When GdF<sub>3</sub> [#176] (temperature: 1200) is calculated with PET-OMat, by classical dynamics, the linear thermal expansivity α averaged over 300–1200 K in MD with a foundation potential is 25.4 ×10⁻⁶ K⁻¹.